First-principles data

* trigonal PbSiAsO6 (P312, #149): r2SCAN+rVV10 magnetic moment 0.00 μB per atom
* tetragonal LuCu2InTe4 (I-4, #82), temperature: 600, bands: hse06, carriers: holes, doping: 19: AMSET without the carriers' screening of phonons (r2SCAN's bands fitted to HSE06's, with spin-orbit coupling) Seebeck coefficient with 10¹⁹ holes per cm³ at 600 K by AMSET 480 μV/K, peak power factor with holes at 600 K by AMSET 14.5 μW/(cm K²), peak power factor with holes at 600 K by AMSET along the best axis 21.0 μW/(cm K²), ratio of the best axis's peak power factor with holes at 600 K by AMSET to the worst axis's at that doping 2.0, peak figure of merit with holes at 600 K for an assumed lattice 0.64
* Zn3NiTi2O9 (P3c1), (11-21) surface, no spin: r2SCAN (remark: may be polar) surface energy 1.39 J/m²
* tetragonal BeTa2SiO8 (I-4m2, #119): r2SCAN shear modulus 131 GPa, Young's modulus 338 GPa
* hexagonal NaY2SeS2 (P63/mmc, #194): r2SCAN magnetic moment 0.00 μB per atom
* orthorhombic FePt2TaO8 (Immm, #71): r2SCAN+U formation energy -1.64 eV per atom
* tetragonal AgSi2BP4 (I-42m, #121): HSE06+D3 calculated least direct gap 1.62 eV, calculated band gap with spin-orbit coupling 1.45 eV, density 3.79 g/cm³, energy above competing phases 103 meV/atom
* tetragonal CsPt2SnGe (I4mm, #107): PBEsol density 9.19 g/cm³, energy above competing phases 41 meV/atom, states at Fermi level 0.34 per eV per atom